First-principles data

ScBC [Cmcm] was studied in linear response in r²SCAN, where its electron-phonon coupling strength equals 0.31.